Computed values

A dilute solid solution of sulfur in monoclinic Hf4Zr3N8 in #12 was studied in DFT (r2SCAN), where its heat of solution of S on N's site equals 0.08 eV, its heat of solution of S on N's site at saturation equals 2.18 eV and its change of volume by one atom of S on N's site equals 8.5 Å³. Within DFT (r2SCAN), a dilute S solute in Hf2InN in P63/mmc is found to have a heat of solution of S on N's site of -1.84 eV, a heat of solution of S on N's site at saturation of 1.32 eV and a change of volume by one atom of S on N's site of 11.8 Å³. A dilute solid solution of sulfur in cubic AlTi3N4 in #221 was studied in DFT (r2SCAN), where its heat of solution of S on N's site equals 0.50 eV, its heat of solution of S on N's site at saturation equals 2.76 eV and its change of volume by one atom of S on N's site equals 12.1 Å³.